DFT results

K2NiF4-type SrLaCoO4 [I4mm]
functional: r2SCAN+U
highest phonon frequency: 749 cm-1
highest longitudinal phonon frequency at gamma: 691 cm-1
mean phonon frequency: 312 cm-1
Debye temperature of the mean phonon frequency: 598 K
widest phonon gap: 0 cm-1
zero point energy: 58.0 meV/atom

orthorhombic Ca3AsN, holes in the valence band
functional: r2SCAN+SOC
highest power factor over relaxation time (300 K): 6.2 ×10¹⁰ W/(m K² s)
highest power factor over relaxation time (600 K): 20 ×10¹⁰ W/(m K² s)
highest power factor over relaxation time (900 K): 34 ×10¹⁰ W/(m K² s)

Ag3SbO4 [P4_122]
functional: HSE06+SOC
undoped conductivity over relaxation time (a, 600 K): 0.00029 ×10¹⁸ per Ω m s
undoped conductivity over relaxation time (a, 900 K): 0.016 ×10¹⁸ per Ω m s
undoped conductivity over relaxation time (c, 600 K): 0.00032 ×10¹⁸ per Ω m s
undoped conductivity over relaxation time (c, 900 K): 0.017 ×10¹⁸ per Ω m s

δ-FeAl3Si2 [Pbcn], Fe 2p core-level photoemission, reference: LaFePO, in space group 129
functional: r2SCAN
binding energy from the Fermi level: 707.11 eV
binding energy shift: 0.31 eV
initial state part of the shift: 0.16 eV
screening part of the shift: 0.15 eV